DFT results

ordered ZnS₀.₅Te₀.₅ in P3m1, no. 156, at 2 GPa; LDA; V/N 22 A^3/atom